DFT results

| formula | symmetry | functional | minimum optical phonon frequency ω_min at the Γ point (imaginary modes negative) [cm^-1] |
|---|---|---|---|
| BaCaHf2O6 | P4/mmm | SevenNet-l3i5 (machine-learned potential) | -132.8 |